Sr<sub>2</sub>Rh<sub>2</sub>Ga<sub>3</sub> [C2/m, #12], Ir<sub>Rh</sub>, 1 out of 8 by DFT (r2SCAN) (remark: doubtful: the cells may differ in a second way, such as a distortion that only some of them made, so their differences needn't come from the stated change) -> density of electronic states g(E) within roughly 0.4 eV on either side of the Fermi level 0.394 states/eV per atom
Hf<sub>4</sub>MoC<sub>5</sub> [R-3m, #166] by hybrid DFT (HSE06) -> density of electronic states g(E) within roughly 0.4 eV on either side of the Fermi level 0.153 states/eV per atom
NbWSe<sub>2</sub>Te<sub>2</sub> [Cm, #8], Bi<sub>Se</sub> (site 1 of 4), 25% Bi substitution by OFR2 (remark: doubtful: the average over energy may be far from the value at the Fermi level itself, and can even change the other way) -> density of electronic states g(E) within roughly 0.4 eV on either side of the Fermi level 0.627 states/eV per atom
K3Mn2O8 [R-3m], neutral O vacancy (5-fold site), 26-atom cell by mBEEF -> density of electronic states g(E) within roughly 0.4 eV on either side of the Fermi level 0.324 states/eV per atom, spin polarisation near the Fermi level 96.90 %, total spin moment m<sub>s</sub> of the cell 4 μ_B, maximum local spin moment 1.379 μ_B
hP12-WB2 [P63/mmc], Ga substituting for W, 1 in 16 by HSE12s -> density of electronic states g(E) within roughly 0.4 eV on either side of the Fermi level 0.227 states/eV per atom
PtPd<sub>14</sub>Bi [Amm2, #38], Pt<sub>Pd</sub><sup>0</sup> (site 2 of 7), supercell size: 32 atoms by rev-vdW-DF2 -> density of electronic states g(E) within roughly 0.4 eV on either side of the Fermi level 1.517 states/eV per atom
HfNiAl<sub>5</sub> [P4/mmm, #123], H<sub>i</sub><sup>0</sup>, supercell size: 28 atoms by WC -> density of electronic states g(E) within roughly 0.4 eV on either side of the Fermi level 0.338 states/eV per atom
PdGeTe [P2<sub>1</sub>3, #198] by r2SCAN+rVV10 -> density of electronic states g(E) within roughly 0.4 eV on either side of the Fermi level 0.293 states/eV per atom